{"compound": "Zn2In3", "space_group": "P63/mmc", "system": "neutral missing zinc atom, supercell of 30 atoms", "method": "r²SCAN", "density of states within about 0.4 eV of the Fermi energy [states/eV per atom]": 0.369}
{"compound": "ZnV2O4", "space_group": "R3m", "system": "neutral missing oxygen atom (site 2 of 4), supercell of 28 atoms", "method": "GGA-PBEsol", "density of states within about 0.4 eV of the Fermi energy [states/eV per atom]": 0.587, "spin polarisation in the vicinity of the Fermi level [%]": 79.19, "total spin magnetic moment of the cell [Bohr magnetons]": 16, "largest on-site spin moment [Bohr magnetons]": 1.596}
{"compound": "Sc3Fe8Ga", "space_group": "Cm", "system": "osmium substituting for iron (site 1 of 4), 1 in every 24 substituted", "method": "r²SCAN+rVV10", "density of states within about 0.4 eV of the Fermi energy [states/eV per atom]": 0.701, "spin polarisation in the vicinity of the Fermi level [%]": -32.11, "total spin magnetic moment of the cell [Bohr magnetons]": 46.05, "largest on-site spin moment [Bohr magnetons]": 2.558}
{"compound": "Sc2W2C3", "space_group": "P-1", "system": "molybdenum substituting for tungsten, 1 in every 10 substituted", "method": "GGA-PBEsol", "density of states within about 0.4 eV of the Fermi energy [states/eV per atom]": 0.345}
{"compound": "TaIr5", "space_group": "Cmmm", "method": "GGA-PBEsol", "density of states within about 0.4 eV of the Fermi energy [states/eV per atom]": 0.682}
{"compound": "VMo7", "space_group": "R-3m", "system": "neutral missing vanadium atom, supercell of 32 atoms", "method": "GGA-PBEsol", "density of states within about 0.4 eV of the Fermi energy [states/eV per atom]": 0.625}
{"compound": "EuCa2Pb4", "space_group": "Immm", "method": "HSE", "density of states within about 0.4 eV of the Fermi energy [states/eV per atom]": 0.399, "spin polarisation in the vicinity of the Fermi level [%]": 3.81, "largest on-site spin moment [Bohr magnetons]": 7.038}
{"compound": "YbCo2Si2", "space_group": "Fmmm", "method": "AM05", "density of states within about 0.4 eV of the Fermi energy [states/eV per atom]": 0.478}
{"compound": "BaPt4Pd8", "space_group": "C2/m", "method": "GGA-PBEsol", "density of states within about 0.4 eV of the Fermi energy [states/eV per atom]": 1.193}
{"compound": "U2PN2", "space_group": "P-3m1", "system": "Se substituting for P, 1 in 6", "method": "LDA", "density of states within about 0.4 eV of the Fermi energy [states/eV per atom]": 1.846, "spin polarisation in the vicinity of the Fermi level [%]": 25.38, "total spin magnetic moment of the cell [Bohr magnetons]": 8.103, "largest on-site spin moment [Bohr magnetons]": 0.549}
{"compound": "ZnC", "space_group": "P63/mmc", "system": "nickel substituting for zinc, with 25% nickel", "method": "r²SCAN", "density of states within about 0.4 eV of the Fermi energy [states/eV per atom]": 0.293}
{"compound": "La6SnBi", "space_group": "P4/mmm", "system": "neutral bismuth antisite on the lanthanum site (next to 2 Bi, 8 La and 2 Sn), supercell of 32 atoms", "method": "r²SCAN-L", "density of states within about 0.4 eV of the Fermi energy [states/eV per atom]": 1.205}
{"compound": "VSnS3Te", "space_group": "P3m1", "system": "neutral missing tin atom, supercell of 24 atoms", "method": "r²SCAN", "density of states within about 0.4 eV of the Fermi energy [states/eV per atom]": 0.496, "spin polarisation in the vicinity of the Fermi level [%]": 69.98, "total spin magnetic moment of the cell [Bohr magnetons]": 1.02, "largest on-site spin moment [Bohr magnetons]": 1.366}
{"compound": "Ti2TaRu6Al3", "space_group": "P-3m1", "method": "SCAN+rVV10", "density of states within about 0.4 eV of the Fermi energy [states/eV per atom]": 0.654}
{"compound": "copper indium telluride (CuInTe2)", "space_group": "R3m", "system": "neutral missing tellurium atom (next to 3 Cu and 1 In), supercell of 28 atoms", "method": "r²SCAN+D3(BJ)", "density of states within about 0.4 eV of the Fermi energy [states/eV per atom]": 0.100}
{"compound": "PdNiGe", "space_group": "P4/nmm", "system": "gold substituting for palladium, with 25% gold", "method": "HSE", "density of states within about 0.4 eV of the Fermi energy [states/eV per atom]": 0.302}
{"compound": "Ti2PdIn", "space_group": "P4/mmm", "system": "neutral missing palladium atom, supercell of 32 atoms", "method": "v2-sregTM", "density of states within about 0.4 eV of the Fermi energy [states/eV per atom]": 1.208}
{"compound": "Zr6Al2P", "space_group": "P-62m", "method": "HISS", "density of states within about 0.4 eV of the Fermi energy [states/eV per atom]": 0.472}
{"compound": "Y2Pt9Sb", "space_group": "P4/mmm", "system": "bismuth substituting for antimony, 1 in every 4 substituted", "method": "GGA-PBEsol", "density of states within about 0.4 eV of the Fermi energy [states/eV per atom]": 0.502}
{"compound": "Hf2WTiC4", "space_group": "R3m", "system": "neutral missing carbon atom (next to 3 Hf and 3 Ti), supercell of 32 atoms", "method": "r²SCAN+SOC", "density of states within about 0.4 eV of the Fermi energy [states/eV per atom]": 0.253}
{"compound": "AgS2", "space_group": "Fmmm", "system": "mercury substituting for silver, 1 in every 10 substituted", "method": "HSE06+D3(BJ)", "density of states within about 0.4 eV of the Fermi energy [states/eV per atom]": 0.139}
{"compound": "La2Pt4GeSi3", "space_group": "P-4m2", "method": "r²SCAN+SOC", "density of states within about 0.4 eV of the Fermi energy [states/eV per atom]": 0.469}
{"compound": "LaOs2B2", "space_group": "Fddd", "system": "gallium substituting for boron, 1 in every 12 substituted", "method": "GGA-PBEsol", "density of states within about 0.4 eV of the Fermi energy [states/eV per atom]": 0.463}
{"compound": "Pd5InSe", "space_group": "P4/mmm", "method": "r²SCAN+SOC", "density of states within about 0.4 eV of the Fermi energy [states/eV per atom]": 0.407}
{"compound": "Ta3NbCo12", "space_group": "P-6m2", "method": "GGA-PBEsol", "density of states within about 0.4 eV of the Fermi energy [states/eV per atom]": 1.093}
{"compound": "ZrTiSi", "space_group": "P31m", "system": "germanium substituting for silicon (next to 6 Ti and 3 Zr), 1 in every 9 substituted", "method": "SG4", "density of states within about 0.4 eV of the Fermi energy [states/eV per atom]": 0.776}
{"compound": "TaTi4C5", "space_group": "I4/m", "system": "silicon substituting for carbon (next to 2 Ta and 4 Ti), 1 in every 15 substituted", "method": "HSE", "density of states within about 0.4 eV of the Fermi energy [states/eV per atom]": 0.168}
{"compound": "LaNiN", "space_group": "P42/mmc", "method": "GGA-PBEsol", "density of states within about 0.4 eV of the Fermi energy [states/eV per atom]": 0.575}
{"compound": "Ba3InO", "space_group": "Pm-3m", "system": "nitrogen substituting for oxygen, with 25% nitrogen", "method": "LDA", "density of states within about 0.4 eV of the Fermi energy [states/eV per atom]": 0.803}
{"compound": "NbWTi2C4", "space_group": "R-3m", "system": "neutral Nb vacancy, 32-atom cell", "method": "GGA-PBEsol", "density of states within about 0.4 eV of the Fermi energy [states/eV per atom]": 0.302}
{"compound": "Ca4RuO6", "space_group": "R-3c", "method": "v2-sregTM", "remark": "doubtful", "density of states within about 0.4 eV of the Fermi energy [states/eV per atom]": 0.180}
{"compound": "MoIr2Al", "space_group": "P4/mmm", "system": "ruthenium substituting for iridium, 1 in every 16 substituted", "method": "HSE", "density of states within about 0.4 eV of the Fermi energy [states/eV per atom]": 0.223}